Calculated properties

Q: What does DFT-PBEsol give for the band of the bend of SiH bonded to three C (2 modes per cell) at the reacting site before the step H* + H* → H2(g) (at an atom of a step's edge and the lower terrace's nearest (C-H and Si-H); with very narrow terraces) on hydrogen-terminated 4H-SiC(0001) surface with bilayer-high steps (2.6 nm² per periodic cell) (remark: not checked against measurements; less sure, as it couples to atoms that were held)?
A: The IR intensity per cell with the field normal to the surface is 0.1 km/mol.

Task: estimate the DFT-r2SCAN result for an ordered alloy with Si substituting for 1 of 16 Ru atoms in Ru in P6₃/mmc (P-6m2 Ru₁₅Si cell, zero net charge, [0001] tensile loading, transverse and shear stresses relaxed) (remark: run without spin, though a magnetic state lies lower at the highest stress).
Answer: volume change at 11.2% tensile strain 6.3 %, volume change at 12.5% tensile strain 7.1 % and volume change at 15% tensile strain 8.4 %

Task: estimate the LAK with a full core hole on r2SCAN geometries result for an O atom (neighbours Zn at 1.94 Å (which has 4 O), Zn at 2.01 Å (4 O), Zn at 2.06 Å (4 O), In at 2.17 Å (6 O)) in amorphous InGaZnO_x (In/Ga/Zn molar ratio 1/3/2) (defect-free quenched configuration #8, spectral broadening 1 eV, measured ZnO peak used as the energy calibration standard) (remark: not checked against measurements; a learned potential made the glass).
Answer: O K-edge absorption intensity at the top of peak 1 of 2 (as a cross section) 1.09 Mb and O K-edge XANES peak height (absolute cross section, 2nd of 2 peaks) 0.90 Mb

Task: estimate the DFT-r2SCAN result for an O atom (bonded to 3 In and 1 Zn; 2.90 Å from the defect) at an O vacancy holding one H (charge +1; as H on metal; the missing O was bonded to 2 In, 1 Ga and 1 Zn; nearest metals Ga at 1.9 Å, Zn at 2.1 Å, In at 2.3 Å, In at 2.7 Å and In at 3.2 Å) in amorphous InGaZnO_x (In/Ga/Zn molar ratio 3/2/1) (remark: not checked against measurements; a learned potential made the glass; without the cell's charged background, about 0.2 eV higher per unit of positive charge; with the core hole its sign may differ).
Answer: initial-state O 1s core-level binding energy shift relative to the O average in the defect-free film 0.63 eV and ΔE_B(O 1s, initial state) with respect to the same site in the defect-free cell 0.22 eV

Task: estimate the DFT-HSE06 result for a vacant Ti site (Va_Ti) in anatase TiO₂ (M_tot = 2 μ_B at q = 0, M_tot = 1 μ_B at q = -1, metastable state at q = -1) (remark: one charge is never the lowest (negative U)).
Answer: acceptor ionization energy (0/-) 2.19 eV and transition level ε(0/-) measured down from the CBM 1.48 eV

Q: What does r2SCAN+rVV10 give for a gain peak (mostly the O-H stretch of weakly hydrogen-bonded OH bonded to Si; the lower in wavenumber of 2 such) in the infrared difference spectrum (after less before, reacting groups only, field normal to the surface, 20 cm-1 line width) of the step O-SiMe3* + [AlMe2(OiPr)]2 → O-Al2Me3(OiPr)2* + SiMe4 (earlier: SiMe3(NMe2) binds at O-H and loses NMe2 as HNMe2) on α-cristobalite SiO2(101) with 4.9 single silanols per nm² (1.6 nm² cell) (remark: such values missed their lab check in r2SCAN+rVV10; the product may have lower forms)?
A: The harmonic wavenumber is 3712 cm⁻¹.

Task: estimate the harmonic transition-state theory on RPBE//rev-vdW-DF2 result for Al(CH₂CHCH₂)(C₂H₅)* → Al(C₂H₅)* + CH₂CHCH₂* on Al-terminated NiAl(100).
Answer: log10(k_f/s⁻¹) at 200 °C 11.5, log10(k_f/s⁻¹) at 300 °C 11.7, log10(k_f/s⁻¹) at 400 °C 11.8 and base-10 logarithm of the per-site reverse rate constant in s⁻¹ at 300 °C and unit coverages 3.6

Q: What does r2SCAN+rVV10 give for the etch step (*Si)(*SiH)2Si(NH2) + HCl(g) → (*Si)(*SiH)SiCl(NH2) + *SiH2 (HCl breaking the Si-Si chain bond) on H/Si(110) at a coverage of one H on every top-layer Si atom (A_cell = 1.25 nm²)?
A: The outward dipole moment of the cell at the TS relative to the unreacted surface is -0.63 e Å, the charge q on the reacting Cl at the TS geometry by Hirshfeld partitioning is -0.33 e, the charge q on the reacting H at the TS geometry by Hirshfeld partitioning is -0.05 e and the Δμ_z per cell (surface with adsorbed products − initial surface, z pointing out of the surface) is -0.19 e Å.

Task: estimate the r2SCAN+rVV10 result for the reaction GaMe3 → GaMe2* + Me* (dissociative adsorption) on pristine W(110) surface (in-plane supercell area 1.13 nm²) (remark: not checked against measurements).
Answer: adsorption energy of the reactant before it reacts (negative values mean binding) -2.04 eV, reaction energy relative to the separated reactants -3.05 eV and product energy referenced to the separated reactants, at the energetically preferred site found -3.15 eV

Task: estimate the HSE06 on r2SCAN geometries result for 3C-SiC (F-43m) with Se on 3.12% of the Si sites (1.5×10²¹ cm⁻³) (periodic array of neutral dopants, at the undoped r2SCAN lattice, site symmetry -43m, no spin-orbit coupling) (remark: not checked against measurements; another form is close in energy, and other methods may prefer it).
Answer: shift of the valence band maximum on doping, referenced to the host atomic cores -0.092 eV, fraction of spectral weight preserved at the valence band edge 99 %, Se-projected weight of the valence-band edge 0.5 %, CBM shift upon doping, with host-core alignment -0.205 eV, spectral weight retained by the conduction band edge 98 % and Se character of the CBM 7.2 %

Q: What does DFT-HSE06 give for an O atom (bonded to 1 Si at 1.62 Å and 1 Al at 1.70 Å with an angle of 139°; bonded to the added Al; at the Si0.75Ge0.25/SiO2 interface at the channel's upper face) at a Si dangling bond (backed by one Ge, one O and one Si) with Al in place of the Si (charge 0; 0.7 Å into the Si0.75Ge0.25 from the Si0.75Ge0.25/SiO2 interface at the channel's upper face) in a stack of HfO2/SiO2 on Si0.75Ge0.25(001) strained to Si (remark: one small model of the interface; the alloy is an ordered stand-in)?
A: The IAO partial charge on O in the ground state is -0.92 e.

Q: What does ωB97M-V//ωB97X-D3(BJ) give for the product complex of the gas-phase protolysis Mo(N(CH3)2)4 + (CH3)2NNH2 → Mo(CH3N(CH3)NH)(N(CH3)2)3 + HN(CH3)2 (singlet state) (remark: not checked against measurements)?
A: The relative enthalpy at 298 K (vs. separated reactants) is -52.8 kJ/mol.